DFT results

pristine Pt(111), one impact of a neutral 14.3 eV Xe atom, incident at 45° from the normal, on a line that passes 1.40 Å from Pt at the top and 1.12 Å from Pt at the top, slab at 0 K, depths below the host's highest atom, negative above it | r2SCAN molecular dynamics (remark: one trajectory, not a mean) | substrate kinetic energy Ek at 313.9 fs: 2.69 eV